First-principles data

CaCu5-type lanthanum pentanickel; GGA-PBE; net magnetic moment μ: 0.24 Bohr magnetons per atom
NaCr3Al4O12 (R-3); PBE+U; net magnetic moment μ: 0.35 Bohr magnetons per atom
MnFeP2 (Pmn21), +4.5% shear strain between [001] and [100]; GGA-PBEsol; net magnetic moment μ: 0.22 Bohr magnetons per atom
LuFe6Ge3Si3 (P-6m2), uniaxial strain ε = +2.4% along [0001]; GGA-PBEsol; net magnetic moment μ: 0.59 Bohr magnetons per atom